At the r2SCAN+D3(BJ)-ATM+SOC level, a neutral carbon vacancy (V_C) (next to 3 Mo and 3 Ta) in ordered TaW0.5Mo0.5C2 (P3m1, no. 156) (periodic cell with 32 atoms) shows a D(E) averaged from about 0.4 eV below to about 0.4 eV above EF of 0.391 states/eV per atom.

According to DFT (PBEsol), I substituting for Te in InTe (Fm-3m) (1 in 16) has a D(E) averaged from about 0.4 eV below to about 0.4 eV above EF of 0.447 states/eV per atom.

According to r2SCAN+rVV10, a neutral lanthanum antisite on the nickel site (La_Ni) (site 1 of 3) in Ag1 La2 Ni4 P3 (P-4m2, no. 115) (periodic cell with 30 atoms) has a D(E) averaged from about 0.4 eV below to about 0.4 eV above EF of 0.440 states/eV per atom.

At the DFT (PBEsol) level, titanium at the zirconium position (Ti_Zr) (6-fold site) in Fe1 Sb5 Zr10 (C2, no. 5) (1-in-20 replacement) shows a D(E) averaged from about 0.4 eV below to about 0.4 eV above EF of 0.857 states/eV per atom, a spin polarization around the Fermi energy of 0.00 %, a total spin moment per cell of 3.022 μB and a largest local magnetic moment (spin contribution) of 1.617 μB.

At the r2SCAN meta-GGA level, lutetium at the titanium position (Lu_Ti) (3-fold site) in epsilon-titanium monoxide (1-in-18 replacement) shows a D(E) averaged from about 0.4 eV below to about 0.4 eV above EF of 0.136 states/eV per atom.

At the r2SCAN meta-GGA level, Sr2Mg4Sn3Ge (C222) shows a D(E) averaged from about 0.4 eV below to about 0.4 eV above EF of 0.231 states/eV per atom.

According to vdW-DF-C09, Ba5Au2Ga (Fmmm) has a D(E) averaged from about 0.4 eV below to about 0.4 eV above EF of 0.946 states/eV per atom.

At the r2SCAN meta-GGA level, a neutral bismuth vacancy (V_Bi) in Bi1 Se2 Ti1 (P-6m2, no. 187) (periodic cell with 36 atoms) shows a D(E) averaged from about 0.4 eV below to about 0.4 eV above EF of 0.419 states/eV per atom, a spin polarization around the Fermi energy of 40.02 % and a largest local magnetic moment (spin contribution) of 0.692 μB.

At the DFT-LDA level, lead at the silicon position (Pb_Si) (5-fold site) in Mg5 Si3 (I4/mcm, no. 140) (16.7% Pb doping) shows a D(E) averaged from about 0.4 eV below to about 0.4 eV above EF of 0.378 states/eV per atom.

At the HSE12s level, zinc at the silicon position (Zn_Si) in Ba2 Pt1 Si1 (Amm2, no. 38) (1-in-8 replacement) shows a D(E) averaged from about 0.4 eV below to about 0.4 eV above EF of 0.534 states/eV per atom.

At the v2-sregTM level, N substituting for C (site 2 of 2) in Ti5Al2C3 (R-3m) (11.1% N) shows a D(E) averaged from about 0.4 eV below to about 0.4 eV above EF of 0.345 states/eV per atom.

At the optB88-vdW level, Ir3 Ru1 (Fmmm, no. 69) shows a D(E) averaged from about 0.4 eV below to about 0.4 eV above EF of 0.943 states/eV per atom.